1,2,4-triazole adsorbed on 4H-SiC(0001), with one OH on each top Si atom, intact molecule, surface coverage 1.02 nm^-2
functional: r2SCAN+rVV10
remark: not checked against measurements; an idealized termination
adsorption energy (negative if bound): -0.58 eV

1:5 reaction of gaseous MoO₂Cl₂ and SiH₄ yielding one formula unit of solid MoSi₂ plus SiCl₂(g), 2 SiO(g) and 10 H₂(g)
functional: ωB97M(2) with measured sublimation enthalpies and rev-vdW-DF2's formation energy of the solid
remark: the same calculation in ωB97M-V missed its lab check
reaction enthalpy at 298 K: 0.43 eV

AlN, layered hexagonal, buckling suppressed by constraint, cation-site dopants Ca (4.17%) and Ti (4.17%), relaxed lattice parameters and positions (zero stress), one Al₄₄Ca₂Ti₂N₄₈ SQS, no configurational averaging
functional: HSE06 on r2SCAN+rVV10 geometries
remark: not checked against measurements
energy relative to the wurtzite phase: 194.4 meV per formula unit

the transition state of the gas-phase reaction HN(CH3)2 + SiF(OSiH3)3 → HF + Si(OSiH3)3(N(CH3)2), singlet path; second reactant: a molecular model of a fluoride; surface modeled: silica
functional: ωB97X-D3(BJ)
magnitude of the imaginary frequency: 101 cm-1
total Hirshfeld charge on the first reactant's atoms: 0.36 e

monoclinic HfO2 in P21/c, Ca on Hf's site next to interstitial H, charge -1, C1 symmetry, atom: the defect's H, with 1 O, 1 Ca and 1 Hf as neighbours
functional: DFT (r2SCAN)
distance H···O (to the nearest acceptor that the O-H faces): 1.74 Å
distance O···O (to the nearest acceptor that the O-H faces): 2.64 Å
angle O-H···O (to the nearest acceptor that the O-H faces): 148 degrees

underdense amorphous InGaZnO₄ of density 5.53 g/cm³, O atom (bonded to 3 In and 1 Ga; 3.01 Å from the defect) at interstitial H (charge +1; as a hydroxyl; nearest metals Ga at 2.3 Å, In at 2.8 Å, In at 2.9 Å, In at 3.2 Å and In at 3.3 Å)
functional: DFT (r2SCAN)
remark: such values missed their lab check; a learned potential made the glass
quadrupole coupling C_Q of ¹⁷O: 2.82 MHz
field-gradient asymmetry η: 0.59

4-layer stack of H-MoTe2 in AbA BcB AbA BcB stacking, site order bottom to top, uppercase = anion, symmetric double-gate doping, Tel = 300 K, fixed ions
functional: rev-vdW-DF2 with spin-orbit coupling
remark: not checked against measurements
share of the carriers on layer 1 from the bottom with 3×10¹³ holes per cm²: 0.27
share of the carriers on layer 2 from the bottom with 3×10¹³ holes per cm²: 0.25
share of the carriers on layer 3 from the bottom with 3×10¹³ holes per cm²: 0.08
share of the carriers on layer 4 from the bottom with 3×10¹³ holes per cm²: 0.40
share of the carriers on layer 1 from the bottom with 1×10¹³ holes per cm²: 0.15
share of the carriers on layer 2 from the bottom with 1×10¹³ holes per cm²: 0.36

reaction cyclo[C(CH3)(NCH3)N(CH3)Si]* → SiN(C(CH3)(NCH3))(CH3)* on Ru(10-11)
functional: r2SCAN+rVV10//rev-vdW-DF2
remark: the same calculation in rev-vdW-DF2 missed its lab check; a pose with a barely broken bond is lower; DFT didn't follow the whole path
activation barrier from the adsorbed reactant: 0.52 eV

gaseous ZrI
functional: ωB97M(2)//PBE0-D3(BJ)
remark: spin-orbit coupling is treated only roughly
energy of the broken-symmetry doublet relative to the quartet: 17.1 kJ/mol

MoO₂Br adsorbate on the mixed molybdenum/nitrogen termination of beta-Mo₂N(001)
functional: optB88-vdW//rev-vdW-DF2
remark: the same calculation in rev-vdW-DF2 missed its lab check
adsorption energy (negative if bound): -5.46 eV
formation energy (against Mo(s), HBr(g), H2O(g) and H2(g)): -4.06 eV

single Fe adatom on the Mo(110) surface
functional: RPBE
remark: the same calculation in r2SCAN+rVV10 missed its lab check on barriers
hopping diffusion barrier in the easiest direction: 0.394 eV

theta-Al₂O₃ (001) slab model (space group C2/m, 8 cation layers, no substrate), indices defined for lattice constants 11.8, 2.9, 5.6 Å, nothing adsorbed
functional: r2SCAN+rVV10
remark: not checked against measurements
surface energy (mean of both faces): 2.31 J/m²
energy relative to the bulk α (corundum, R-3c) phase: 385.5 meV per cation
energy of the crystal that it was cut from relative to the bulk α (corundum, R-3c) phase: 76.9 meV per cation
magnitude of the difference between its faces' vacuum levels: 0.00 eV

TiF₂* → TiF* + F* on the Si-terminated C54-TiSi₂(111) surface
functional: harmonic transition-state theory on RPBE//rev-vdW-DF2
log10 of the forward rate constant in s⁻¹ (200 °C): 8.5
log10 of the forward rate constant in s⁻¹ (300 °C): 9.2
log10 of the forward rate constant in s⁻¹ (400 °C): 9.6
log10 of the backward rate constant in s⁻¹ (300 °C, per site at unit coverages): 9.2

Cl/Si(111), reaction SiH3(g) + Cl* → SiH3Cl(g) (abstraction by a radical) at a surface Si atom, 1.15 nm² supercell
functional: r2SCAN+rVV10
remark: this method missed its lab check on barriers; a barrierless path may exist
activation barrier (from the adsorbed state): 0.13 eV
transition-state energy (relative to the separated reactants): -0.02 eV
reverse barrier (from the adsorbed products): 0.79 eV
overall barrier (largest rise from any state to a later one, desorption included): 0.30 eV

Ti vacancy on the Si/Ti-terminated (001) surface of FeB-type TiSi, non-reconstructed surface, lowest-γ termination
functional: DFT (r2SCAN)
remark: not checked against measurements; a lower path may exist; may include the magnetism of the slab's underside; uses lower magnetic states in which it wasn't relaxed; this ideal face wouldn't be stable in equilibrium
Vineyard attempt frequency (across [010]): 1000 THz
magnitude of the saddle's imaginary frequency (across [010]): 3.4 THz

ZrO₂ (polar orthorhombic, No. 29) doped with Nb on 3.12% of cation sites and N on 1.56% of anion sites, zero stress, single Zr₃₁NbO₆₃N SQS, homogeneous polarization switching via the tetragonal phase
functional: r2SCAN+rVV10
mean travel of the anions relative to the cations: 0.572 Å
effective charge of an anion over its travel: -1.97 e

gas-phase dissociative ionization e⁻ + MgMeCl → MgMe + Cl⁺ + 2 e⁻
functional: PBE0-D3(BJ)//ωB97X-D3(BJ)
remark: not checked against measurements
thermochemical threshold energy at 0 K: 17.73 eV

(10-10) slab in vacuum with 6 cation layers cleaved from bulk wurtzite ZnO (space group P6_3mc), 2×1 in-plane cell, uptake of 2 H₂O per face per 34 Å²
functional: r2SCAN+rVV10
remark: not checked against measurements
change from the bulk in the spacing between cation layers 1 and 2 (counted from the surface, mean of both faces): 0.6 %
change from the bulk in the spacing between cation layers 2 and 3 (counted from the surface, mean of both faces): 0.1 %
change from the bulk in the spacing between cation layers 3 and 4 (counted from the surface, mean of both faces): 0.1 %

free pair of neutral chromium and bismuth atoms, lowest electronic state found, classical scattering, repulsive part of the potential, Bi projectile on a stationary Cr target, lab-frame energy
functional: scalar-relativistic r2SCAN
remark: not checked against measurements
nuclear stopping cross section (at 502 eV): 803 eV Å²
nuclear stopping cross section (at 1506 eV): 1490 eV Å²
nuclear stopping cross section (at 5019 eV): 2670 eV Å²
nuclear stopping cross section (at 15057 eV): 4340 eV Å²

gas-phase reaction LaCp3(NMe3) → LaCp3 + NMe3
functional: a collision-limit estimate on r2SCAN-D4//PBE0-D3(BJ)
remark: not checked against measurements
log10 of an upper bound on the high-pressure rate constant in s⁻¹ (200 °C): 10.9
log10 of an upper bound on the high-pressure rate constant in s⁻¹ (300 °C): 12.3

InAs (F-43m) with Cd on 6.25% of the In sites (1.1×10²¹ cm⁻³), periodic array of neutral dopants, at the undoped r2SCAN+rVV10 lattice, no spin-orbit coupling
functional: LAK on r2SCAN geometries
remark: the same calculation in HSE06 missed its lab check
rise of the absorption edge (undoped host with as many holes in rigid bands): 0.534 eV
optical effective mass (undoped host with as many holes in rigid bands): 0.516 m_e
unscreened plasma energy (undoped host with as many holes in rigid bands): 1.72 eV

CH₂C(CH₂)OH* dissociation to CH₂C(CH)OH* + H* at the (111) surface of iridium
functional: harmonic transition-state theory on optB88-vdW//rev-vdW-DF2
remark: the same calculation in rev-vdW-DF2 missed its lab check on barriers
log10 of the forward rate constant in s⁻¹ (200 °C): 6.5
log10 of the forward rate constant in s⁻¹ (300 °C): 7.6
log10 of the forward rate constant in s⁻¹ (400 °C): 8.4
log10 of the backward rate constant in s⁻¹ (300 °C, per site at unit coverages): 6.9

free pair of neutral gallium and rhenium atoms, lowest-energy state found, zero impact parameter, as a function of c.m. collision energy
functional: scalar-relativistic ωB97M-V
remark: not checked against measurements
distance of closest approach (at 300 eV): 0.884 Å
distance of closest approach (at 1000 eV): 0.661 Å
distance of closest approach (at 3000 eV): 0.4873 Å

oxygen interstitial in the subsurface region of CoSi₂(111) (Si-terminated), weakest-bound O at 4.0 atoms/nm² (2/cell), most stable subsurface site at depth ≤ 2.58 Å, others still adsorbed
functional: rev-vdW-DF2
largest displacement of a host atom (in the cell, from all its O atoms together): 0.73 Å
strain energy of the host lattice (in the cell, from all its O atoms together): 2.18 eV

α-quartz SiO2(10-10) with 7.6 vicinal silanols per nm², etch step (*O)3Si(OH) + HF(g) + NH3(g) → (*O)2SiF(OH) + *OH + NH3(g) (HF breaking the Si-O back bond, with NH3 as the proton's relay), 1.31 nm² cell
functional: r2SCAN+rVV10
change in the cell's outward dipole (after the step, with any gaseous product gone, from the surface before the step): 0.09 e Å

ZB GaAs, interstitial N, q = 0, S = 1/2, approximately C_2v symmetry
functional: PBEsol on HSE06 geometries
net spin on all the As atoms: 0.80 electrons
net spin on all the Ga atoms: 0.13 electrons
net spin on all the N atoms: 0.07 electrons

beta-Si₃N₄ in P6₃/m, H substitutional on N, threefold-axis N (2c) replaced by H at 1x10^20 cm^-3, charge-neutral, relaxed away from the ideal substitutional position
functional: HSE06 (partly with r2SCAN force constants) + T-matrix and Boltzmann transport
remark: the same calculation in r2SCAN missed its lab check; this method makes the pure crystal's conductivity far too high; rough, as an atom is too loosely held to be harmonic
mean phonon-defect scattering rate (2 THz): 4.7 ns⁻¹
mean phonon-defect scattering rate (3 THz): 29 ns⁻¹
mean phonon-defect scattering rate (4 THz): 89 ns⁻¹
mean phonon-defect scattering rate (6 THz): 160 ns⁻¹
mean phonon-defect scattering rate (8 THz): 130 ns⁻¹
mean phonon-defect scattering rate (12 THz): 110 ns⁻¹

the reaction (Cp)* → cyclo[CCHCHCHCH]* + H* on Si-terminated ZrSi2(021) (axes c < a < b)
functional: harmonic transition-state theory on RPBE//rev-vdW-DF2
log10 of the forward rate constant in s⁻¹ (200 °C): 4.7
log10 of the forward rate constant in s⁻¹ (300 °C): 6.2
log10 of the forward rate constant in s⁻¹ (400 °C): 7.3
log10 of the backward rate constant in s⁻¹ (300 °C, per site at unit coverages): 2.9

Si-Ge bond breaking by F⁻(aq) in SiGe modeled as a SiH(GeH₃)F-GeH₃ cluster, 3 additional explicit water molecules, 1 M etchant, associative mechanism
functional: ωB97M-V/C-PCM//B3LYP-D4
remark: this method missed its lab check; no saddle was found, so a constrained structure stands in for it; in ωB97M-V/SMD it lies below a neighboring minimum, so is no barrier from that side
Gibbs energy of the first transition state relative to the separated reactants (Si-F forms, 25 °C): 40.5 kJ/mol

extra lithium atom in porous organosilicate glass (SiCOH) with a 2:3 methyl-to-Si ratio, mean of per-cell minimum-energy sites
functional: HSE06 on r2SCAN geometries
remark: not checked against measurements; the glass is a bond-switching model
transition level above valence band (+1/0): 6.24 eV

dissociative electron ionisation of an isolated CHClBrI molecule giving neutral CClBrI, H⁺ and 2 outgoing electrons
functional: r2SCAN-D4//ωB97X-D3(BJ)
thermochemical threshold energy at 0 K: 17.28 eV

CH₃NH adsorbed on the (100) facet of RuAl with Al as the terminating layer
functional: RPBE//rev-vdW-DF2
remark: the same calculation in rev-vdW-DF2 missed its lab check
formation energy (against CH4(g), NH3(g) and H2(g)): 0.46 eV